Calculated properties

C1 V2 W1 (space group Cmcm, no. 63) by PET-OMat-S (machine-learned potential) → formation enthalpy -0.3 eV/atom
Al1 Co4 Ti5 (space group P4/mmm, no. 123) by WC (remark: doubtful: it includes the strain energy of another functional's geometry) → formation enthalpy -0.4 eV/atom
Co2 Pt1 Sc1 (space group P4/mmm, no. 123) by RPA@PBEsol (remark: doubtful: it includes the strain energy of another functional's geometry) → formation enthalpy -0.4 eV/atom
Hg2 P4 Si1 Sn1 (space group Ama2, no. 40) by GGA-PBEsol → formation enthalpy 0.0 eV/atom
CuAg2NbS3Te (space group Cm), Cm order with 50% unlike pairs by WC (remark: doubtful: it includes the strain energy of another functional's geometry) → formation enthalpy -0.4 eV/atom
Al2 Fe9 Si1 (space group P-3m1, no. 164) by HSE → formation enthalpy -0.2 eV/atom
Ag1 Cu1 Sn1 Te4 Zn1 (space group Ama2, no. 40) by PET-OMAD-S (machine-learned potential) → formation enthalpy -0.1 eV/atom
Ge1 Rb2 Sb2 (space group Ibam, no. 72) by r²SCAN → formation enthalpy -0.4 eV/atom
iron distannide (space group Fddd, no. 70), ferromagnetically ordered by GGA-PBEsol → formation enthalpy 0.0 eV/atom
Mo1 Nb1 Ta1 W1 (space group Imm2, no. 44) by r²SCAN → formation enthalpy -0.1 eV/atom
Bi4 Co1 Rh3 S4 (space group R3, no. 146) by GGA-PBEsol → formation enthalpy -0.4 eV/atom
Fe1 V1 (space group P4/mmm, no. 123) by r²SCAN (remark: doubtful) → formation enthalpy -0.1 eV/atom
Bi1 La1 Te1 (space group P4/nmm, no. 129) by vdW-DF-cx → formation enthalpy -1.3 eV/atom
Ag1 Au3 Ni8 (space group P-6m2, no. 187) by GGA-PBEsol → formation enthalpy 0.3 eV/atom
HfV2C2 (space group R-3m) by MACE-MPA-0 (machine-learned potential) → formation enthalpy -0.6 eV/atom
Sc8 Se3 Sn4 Te1 (space group R-3m, no. 166) by r²SCAN → formation enthalpy -1.2 eV/atom
Cl3 Cs1 (space group R-3m, no. 166) by r²SCAN → formation enthalpy -1.2 eV/atom
As1 Ca1 Zn1 (space group C2/m, no. 12) by PBEsol+D3 → formation enthalpy -0.8 eV/atom
Cu2 Pb1 S2 Se2 Zn1 (space group Fmm2, no. 42) by r2SCAN+SOC → formation enthalpy -0.4 eV/atom
Cd7 O3 Te4 (space group R3m, no. 160) by mBEEF (remark: doubtful: it includes the strain energy of another functional's geometry) → formation enthalpy -0.6 eV/atom
Ag3 F7 Hf1 (space group Cm, no. 8) by AM05 (remark: doubtful: it includes the strain energy of another functional's geometry) → formation enthalpy -2.2 eV/atom
Cu1 Mg2 Zr1 (space group I4/mmm, no. 139) by r2SCAN-L → formation enthalpy -0.1 eV/atom
Mg4 Sn1 Te5 (space group Imm2, no. 44) by GGA-PBEsol → formation enthalpy -0.6 eV/atom
Re4 S2 Se3 Te3 (space group Pm, no. 6) by rVV10 → formation enthalpy -0.1 eV/atom